Calculated properties

When vanadium hopping between interstitial positions in 4H-SiC (path: the lowest for long-range travel within one plane, charge +2) is calculated with HSE06 (remark: the supercell may bias an open shell's anisotropy; not checked against measurements), the ∂E$_m$/∂ε$_{biax}$ in the (001) plane, tensile strain positive is 71 meV/%, the smallest signed change in migration barrier per unit tensile strain over all orientations, uniaxial stress along [100] is -9 meV/% and the max. dE_m/dε over orientations (uniaxial stress ∥ [100], tensile ε > 0) is 70 meV/%.